DFT results

Task: estimate the r²SCAN, with HSE06's ε∞ result for Ba3Sc2IrO9 (space group P-3m1).
Answer: highest vibration at Γ, with the longitudinal shift 777 cm⁻¹ and largest principal refractive index 2.27